Calculated properties

Within r2SCAN+rVV10, a Hf atom (bonded to 4 I, and to 2 O of the surface) of intact adsorbed HfI4 on amorphous SiO2 with 4.1 OH groups/nm² (coverage 0.69 per nm²) (remark: one small patch, and a learned potential made the glass; the surface is metastable, as it has a lower form) is found to have a distance from Hf to its nearest bonded I neighbour of 2.69 Å, a longest Hf–I bond of 2.82 Å, a shortest Hf(adsorbate)–O(surface) bond length of 2.27 Å, a maximum bond length r_max(Hf–O_surf) of 2.30 Å and a vertical distance above the highest heavy atom of the adsorbate-free surface of 0.9 Å.

Within r2SCAN+rVV10, a Hf atom (in HfI3; bonded to 3 I, and to 3 Ir of the surface) of reacted HfI4 (split into HfI3 (on Ir) and I (on Ir)) on bare Ir(111) (coverage 0.98 per nm²) (remark: other products may be lower) is found to have a distance from Hf to its nearest bonded I neighbour of 2.90 Å, a longest Hf–I bond of 2.92 Å, a shortest Hf(adsorbate)–Ir(surface) bond length of 2.62 Å, a maximum bond length r_max(Hf–Ir_surf) of 2.66 Å and a vertical distance above the highest heavy atom of the adsorbate-free surface of 2.1 Å.